When RbBiS2 (R3m, #160) is calculated with r²SCAN shifted to the HSE06 gap + SOC, the refractive index at 589 nm (E ⊥ c) is 3.73 and the refractive index nc at 589 nm is 3.06. When LiB(OH)4 (Pbca, #61) is calculated with r²SCAN shifted to the HSE06 gap, the refractive index for 589 nm light polarised parallel to the a-axis is 1.53, the refractive index along the b axis at 589 nm is 1.50 and the refractive index nc at 589 nm is 1.50. We ran r²SCAN shifted to the HSE06 gap on Al(TeO3)F (P2_1/c, #14) and found that its refractive index along the b axis at 589 nm is 1.86, its refractive index at 589 nm for light polarized at 47° to a is 1.92 and its n(589 nm) at 31° from c is 1.98. When Ca2Ag3USe6 (C2/m) is calculated with r²SCAN+rVV10 shifted to the HSE06 gap, the refractive index along the b axis at 589 nm is 3.11, the refractive index at 589 nm for light polarized at 50° to a is 3.33 and the n(589 nm) at 30° from c is 3.42. We ran r²SCAN+rVV10 shifted to the HSE06 gap on GaBr2 (Pnna, #52) and found that its refractive index for 589 nm light polarised parallel to the a-axis is 2.13, its refractive index along the b axis at 589 nm is 2.09 and its refractive index nc at 589 nm is 2.09. We ran r²SCAN+rVV10 shifted to the HSE06 gap on RbAgOsCl6 (P1) and found that its refractive index at 589 nm for light polarized at 31° to a is 1.94, its n(589 nm) at 46° from c is 1.99 and its refractive index n at 40° from [010] (λ = 589 nm) is 2.20. When LaInPO (R-3m, #166) is calculated with r²SCAN shifted to the HSE06 gap, the refractive index at 589 nm (E ⊥ c) is 3.11 and the refractive index nc at 589 nm is 3.46. When monazite-type PbCrO4 is calculated with r²SCAN shifted to the HSE06 gap, the n(589 nm, E ⊥ ab) is 2.38, the refractive index along the b axis at 589 nm is 2.41 and the refractive index for 589 nm light polarised parallel to the a-axis is 2.63. Experiment gives it a refractive index of 2.36 (crocoite, at 589 nm, anisotropic crystal). When Mg4Sb2O9 (P-3c1, #165) is calculated with r²SCAN shifted to the HSE06 gap, the refractive index at 589 nm (E ⊥ c) is 1.84 and the refractive index nc at 589 nm is 1.82. When CuNiP2O7 (P-1, #2) is calculated with r²SCAN+U shifted to the HSE06 gap, the n(589 nm) at 32° from c is 1.68, the refractive index n for 589 nm light polarised nearly perpendicular to (010) is 1.81 and the refractive index at 589 nm for light polarized at 31° to a is 1.83. When Mg4NCl5 (C2/m, #12) is calculated with r²SCAN+rVV10 shifted to the HSE06 gap, the refractive index at 589 nm for light polarized at 33° to a is 1.85, the refractive index along the b axis at 589 nm is 1.87 and the n(589 nm) at 20° from c is 1.87. When K6OTe2 (P-3m1) is calculated with r²SCAN+rVV10 shifted to the HSE06 gap, the refractive index at 589 nm (E ⊥ c) is 2.03 and the refractive index nc at 589 nm is 2.06. When Tl4Ru2OCl10 (I4/mmm, #139) is calculated with r²SCAN+rVV10 shifted to the HSE06 gap, the refractive index at 589 nm (E ⊥ c) is 2.21 and the refractive index nc at 589 nm is 2.97. When Mo(PO4)2 (P-3m1, #164) is calculated with r²SCAN+rVV10 shifted to the HSE06 gap, the refractive index at 589 nm (E ⊥ c) is 2.73 and the refractive index nc at 589 nm is 2.58. When Ca2SiSe4 (Pnma, #62) is calculated with r²SCAN+rVV10 shifted to the HSE06 gap, the refractive index for 589 nm light polarised parallel to the a-axis is 2.29, the refractive index along the b axis at 589 nm is 2.28 and the refractive index nc at 589 nm is 2.34. We ran r²SCAN shifted to the HSE06 gap on MgAs4 (P2_1/c, #14) and found that its refractive index along the b axis at 589 nm is 3.77, its n(589 nm) at 32° from c is 3.71 and its refractive index at 589 nm for light polarized at 23° to a is 4.23.